Computed values

Formula & Space group & Method & Result \\
\hline
Ge$_{4}$Ni$_{15}$Sc & P4/mmm, no. 123 & r²SCAN & nearest-neighbour bond length d(Ni–Ge) 2.47 Å; d$_{NN}$(Ni–Ni) 2.48 Å; nearest-neighbour bond length d(Sc–Ni) 2.52 Å \\
Bi$_{3}$Fe$_{3}$O$_{12}$SrTi & R3, no. 146 & r2SCAN+U & nearest-neighbour bond length d(Ti–O) 1.86 Å; nearest-neighbour bond length d(Fe–O) 1.95 Å; nearest-neighbour bond length d(Bi–O) 2.25 Å; nearest-neighbour bond length d(Sr–O) 2.53 Å \\
HgI$_{4}$Sr$_{2}$ & R$\bar{3}$m, no. 166 & r2SCAN+rVV10 & nearest-neighbour bond length d(Sr–I) 3.28 Å; nearest-neighbour bond length d(Hg–I) 3.94 Å \\
Cu$_{5}$Pd$_{2}$Pt$_{2}$ & P$\bar{1}$, no. 2 & r²SCAN & d$_{NN}$(Cu–Cu) 2.60 Å; nearest-neighbour bond length d(Pt–Cu) 2.61 Å; nearest-neighbour bond length d(Pd–Cu) 2.63 Å \\
AlIn$_{3}$Sr$_{2}$Zn$_{4}$ & P$\bar{4}$m2, no. 115 & r²SCAN & nearest-neighbour bond length d(Zn–In) 2.66 Å; nearest-neighbour bond length d(Zn–Al) 2.71 Å; nearest-neighbour bond length d(Sr–In) 3.44 Å \\
B$_{2}$Co$_{3}$Zr & P6/mmm, no. 191 & r²SCAN & nearest-neighbour bond length d(Co–B) 2.05 Å; nearest-neighbour bond length d(Zr–B) 2.79 Å \\
AgPbInF6 & P42nm & r²SCAN & nearest-neighbour bond length d(In–F) 2.09 Å; nearest-neighbour bond length d(Ag–F) 2.39 Å; nearest-neighbour bond length d(Pb–F) 2.41 Å \\
AlBBa$_{2}$Pd$_{6}$ & R$\bar{3}$m, no. 166 & r²SCAN & nearest-neighbour bond length d(Pd–B) 2.15 Å; nearest-neighbour bond length d(Pd–Al) 2.60 Å; nearest-neighbour bond length d(Ba–Pd) 3.19 Å \\
La$_{6}$Sb$_{2}$Se$_{3}$Te & C2/m, no. 12 & r2SCAN+rVV10 & nearest-neighbour bond length d(La–Se) 3.05 Å; nearest-neighbour bond length d(La–Sb) 3.19 Å; nearest-neighbour bond length d(La–Te) 3.24 Å \\
Al$_{4}$Mg$_{4}$Y$_{5}$ & I4/m, no. 87 & r²SCAN & nearest-neighbour bond length d(Mg–Al) 2.84 Å; nearest-neighbour bond length d(Y–Al) 3.10 Å \\
AgHf$_{2}$Pd$_{9}$ & P4/mmm, no. 123 & r²SCAN & nearest-neighbour bond length d(Hf–Pd) 2.74 Å; d$_{NN}$(Pd–Pd) 2.79 Å; nearest-neighbour bond length d(Pd–Ag) 2.81 Å \\
kappa-phase Hf$_{9}$SV$_{4}$ & - & r²SCAN & d$_{NN}$(V–V) 2.63 Å; nearest-neighbour bond length d(Hf–S) 2.64 Å; nearest-neighbour bond length d(Hf–V) 2.84 Å \\
Ba$_{2}$K$_{3}$NpS$_{6}$ & C2/m, no. 12 & r2SCAN+rVV10 & nearest-neighbour bond length d(Np–S) 2.63 Å; nearest-neighbour bond length d(Ba–S) 3.12 Å; nearest-neighbour bond length d(K–S) 3.13 Å \\
FeGe$_{2}$Hf & P4/nmm, no. 129 & r²SCAN & nearest-neighbour bond length d(Fe–Ge) 2.50 Å; d$_{NN}$(Ge–Ge) 2.63 Å; nearest-neighbour bond length d(Hf–Ge) 2.77 Å \\
Ag4Ir6O19 & Imm2 & r²SCAN & nearest-neighbour bond length d(Ir–O) 1.87 Å; nearest-neighbour bond length d(Ag–O) 2.08 Å \\
BiInPd & F$\bar{4}$3m, no. 216 & r²SCAN & nearest-neighbour bond length d(Pd–Bi) 2.86 Å; nearest-neighbour bond length d(Pd–In) 2.86 Å \\
Co$_{5}$Mn$_{6}$Pt & Immm, no. 71 & r²SCAN & nearest-neighbour bond length d(Mn–Co) 2.45 Å; nearest-neighbour bond length d(Mn–Pt) 2.56 Å \\
RbLiPbBr4 & P21/m & r2SCAN+rVV10 & nearest-neighbour bond length d(Li–Br) 2.43 Å; nearest-neighbour bond length d(Pb–Br) 3.00 Å; nearest-neighbour bond length d(Rb–Br) 3.29 Å \\
YNi5Ge3 & Pnma & r²SCAN & nearest-neighbour bond length d(Ni–Ge) 2.30 Å; nearest-neighbour bond length d(Y–Ge) 2.95 Å \\
Ag2HfF6 & P42/mnm & r²SCAN & nearest-neighbour bond length d(Hf–F) 2.00 Å; nearest-neighbour bond length d(Ag–F) 2.39 Å \\
RbAgSeCl6 & P312 & r2SCAN+rVV10 & nearest-neighbour bond length d(Se–Cl) 2.42 Å; nearest-neighbour bond length d(Ag–Cl) 2.72 Å; nearest-neighbour bond length d(Rb–Cl) 3.22 Å \\
Ni$_{3}$ScTi$_{2}$ & P4/mmm, no. 123 & r²SCAN & nearest-neighbour bond length d(Ti–Ni) 2.48 Å; nearest-neighbour bond length d(Sc–Ni) 2.86 Å \\
Ti3PdO & I4/mcm & r²SCAN & nearest-neighbour bond length d(Ti–O) 2.04 Å; nearest-neighbour bond length d(Ti–Pd) 2.68 Å \\
NdS$_{4}$SiTl & P2$_{1}$/m, no. 11 & r2SCAN+rVV10 & nearest-neighbour bond length d(Si–S) 2.10 Å; nearest-neighbour bond length d(Nd–S) 2.85 Å; nearest-neighbour bond length d(Tl–S) 3.24 Å \\
Cl$_{6}$NaU & C2/m, no. 12 & r2SCAN+rVV10 & nearest-neighbour bond length d(U–Cl) 2.52 Å; nearest-neighbour bond length d(Na–Cl) 2.78 Å \\
C$_{10}$H$_{13}$ClN$_{4}$O$_{5}$S$_{2}$ & P$\bar{1}$, no. 2 & r2SCAN+rVV10 & nearest-neighbour bond length d(H–N) 1.02 Å; nearest-neighbour bond length d(C–H) 1.08 Å; nearest-neighbour bond length d(C–O) 1.25 Å; nearest-neighbour bond length d(C–N) 1.30 Å; d$_{NN}$(C–C) 1.38 Å; nearest-neighbour bond length d(O–S) 1.44 Å \\
Al$_{2}$CoFe$_{2}$PtTi$_{2}$ & P$\bar{4}$m2, no. 115 & r²SCAN & nearest-neighbour bond length d(Ti–Co) 2.52 Å; nearest-neighbour bond length d(Ti–Fe) 2.52 Å; nearest-neighbour bond length d(Fe–Al) 2.54 Å; nearest-neighbour bond length d(Pt–Al) 2.60 Å \\
Na5Br4Cl & Immm & r2SCAN+rVV10 & nearest-neighbour bond length d(Na–Cl) 2.83 Å; nearest-neighbour bond length d(Na–Br) 2.90 Å \\
Na$_{4}$NpS$_{8}$Y$_{3}$ & R$\bar{3}$m, no. 166 & r²SCAN & nearest-neighbour bond length d(Y–S) 2.75 Å; nearest-neighbour bond length d(Np–S) 2.80 Å; nearest-neighbour bond length d(Na–S) 2.89 Å \\
Ir$_{2}$RuW & Cmcm, no. 63 & r²SCAN & nearest-neighbour bond length d(Ru–Ir) 2.69 Å; nearest-neighbour bond length d(W–Ru) 2.70 Å \\
Ni$_{5}$PtSc$_{6}$ & Cmmm, no. 65 & r²SCAN & nearest-neighbour bond length d(Sc–Ni) 2.70 Å; nearest-neighbour bond length d(Sc–Pt) 2.77 Å \\
IrTa$_{5}$W$_{4}$ & P4/mmm, no. 123 & r²SCAN & nearest-neighbour bond length d(Ta–W) 2.76 Å; nearest-neighbour bond length d(Ta–Ir) 2.78 Å \\